Computed values

DFT (PBEsol) gives the (001) surface of MnP-type PdGe (film 6.2 angstroms in thickness) a γ_surf of 1.44 J m-2.
HSE06@PBE gives AlInN2 (P4/mmm) a calculated energy gap of 2.39 eV. Measurements on Al0.5In0.5N (alloy, wurtzite, P63mc) find an optical gap of 2.56 eV (film, sputtered on sapphire, degenerate n-type 10^20-10^21 cm-3, Burstein-Moss shifted).
MACE-MPA-0 (machine-learned potential) gives the (110) surface of zinc-blende ZnTe (film 4.4 angstroms in thickness) a γ_surf of 0.17 J m-2. In experiments on the (110) surface of ZnTe (F-43m), the surface energy is 0.56 J/m² ((110) face, fracture energy, fracture experiments).
DFT (PBE) predicts that a neutral hydrogen monovacancy in CsCl-type CsH (32 atoms per supercell) has an average nearest-neighbor outward relaxation at the defect site of 0.059 Å and a greatest distance moved by any host atom of 0.059 Å.
r2SCAN+SOC gives a neutral N vacancy in HfMoN2 (P-6m2) (36-atom cell) an electronic DOS in a window of about ±0.4 eV centered on the Fermi energy of 0.444 states/eV per atom.
DFT (PBE) predicts that tungsten-site niobium in WReO6 (Fm-3m) (substituted fraction x = 1/4) (remark: doubtful) has an electronic DOS in a window of about ±0.4 eV centered on the Fermi energy of 0.141 states/eV per atom.
r2SCAN+rVV10 predicts that Mn6ZnGaN2 (Fm-3m) has a net magnetic moment μ of 1.67 μ_B/atom.
r2SCAN meta-GGA gives a neutral nickel-on-palladium antisite defect in PdNiSi (P31m) (27-atom supercell, referenced to the pure elements) (remark: doubtful: it includes the strain energy of another functional's geometry) an energy of formation of 0.23 eV.
DFT (PBEsol) predicts that a 2D form of Hf2ZrTiS8 has a CBM depth below vacuum of 5.52 eV.
PBE+D3(BJ) predicts that Bi4Te3SSe2 (Pm) has a formation enthalpy of -0.29 eV per atom.
DFT-LDA predicts that the (010) surface of SiO2 (Cc) (film 8.8 angstroms in thickness) has a CBM depth below vacuum of 5.37 eV. In experiments on SiO2 (phase not stated), the electron affinity is 0.9 eV.
LAK predicts that the (010) surface of monoclinic Ga2Se3 (film 17.5 angstroms in thickness) has an ionisation energy of 5.66 eV.
DFT-LDA gives a 2D form of 4H-SnS2 (P63mc) (N = 2 layers) a CBM depth below vacuum of 5.82 eV. In experiments on SnS2 (P-3m1), the electron affinity is 4.24 eV.
DFT (PBE) predicts that the (001) surface of CsAlBr4 (Pnma) (film 15.4 angstroms in thickness) has a calculated energy gap of 4.14 eV.
HSE06 hybrid DFT gives Mg5ZnO6 (Cmmm) a calculated energy gap of 4.65 eV.
DFT (PBE) gives the (001) surface of TiAl2 (I41/amd) (film 6.1 angstroms in thickness) a mean nearest-neighbor separation of 2.745 Å, a separation of the film's two opposite outermost atomic planes of 4.228 Å and a shortest interatomic contact of 2.708 Å.
DFT-LDA gives a neutral selenium self-interstitial in GeBiSbSe4 (R3m) (28-atom supercell, referenced to the pure elements) an energy of formation of 1.70 eV.
PET-OMat-S (machine-learned potential) predicts that the (100) surface of AgCuAs2S2 (Pmn21) (film 3.9 angstroms in thickness) has a γ_surf of 0.25 J m-2.
DFT-LDA gives the (0001) surface of Fe3Ge (P63/mmc) (4.0 Å film) an electronic DOS in a window of about ±0.2 eV centered on the Fermi energy of 1.119 states/eV per atom, a spin polarisation in the vicinity of the Fermi level of 22.01 % and a largest on-site spin moment of 1.782 μ_B.
EAM (force field) predicts that WMo3Pt2Ag2 (Pm) has a K0 of 142 GPa.
DFT (PBEsol) predicts that WMo3N4 (P-3m1) has an electronic DOS in a window of about ±0.4 eV centered on the Fermi energy of 0.386 states/eV per atom.
rev-vdW-DF2 gives Ge2SSe (Pmn21) a K0 of 29 GPa.
DFT (PBE) gives a neutral tin monovacancy in Pt2CdSn (P-6m2) (32 atoms per supercell) an average nearest-neighbor outward relaxation at the defect site of 0.038 Å and a greatest distance moved by any host atom of 0.063 Å.
HSE06@PBE gives Rb2S3 (Cmc21) a calculated lowest direct band-gap energy E_dir of 2.378 eV.
DFT (PBE) gives the (001) surface of rock-salt TaC (Fm-3m) (4.5 Å film) an electronic DOS in a window of about ±0.2 eV centered on the Fermi energy of 0.362 states/eV per atom.
DFT-LDA gives Ag substituting for Na in RbNaH2O2 (Pm) (1 in 6) (remark: doubtful: it includes the strain energy of another functional's geometry) a ΔE_sub of 1.70 eV.
MACE-MPA-0 (machine-learned potential) gives Zn2Al5 (C2/m) a formation enthalpy of 0.02 eV per atom.
DFT (PBE) predicts that the (100) surface of ZrTiO4 (C2/m) (film 15.6 angstroms in thickness) has a γ_surf of 0.78 J m-2.
DFT (PBE) gives LiBaBi (P-6m2) a calculated lowest direct band-gap energy E_dir of 0.394 eV.
DFT (PBEsol) gives Ti5Ni3Si8 (Pm) a formation enthalpy of -0.64 eV per atom.
DFT-LDA gives the (001) surface of rock-salt ScBi (film 11.9 angstroms in thickness) (remark: doubtful: it includes the strain energy of another functional's geometry) a γ_surf of 0.66 J m-2.
PET-MAD-S 1.6+D3(BJ) (machine-learned potential) gives Mg2SnSiN4 (I-4) a cell volume per atom of 12.1 Å3/atom.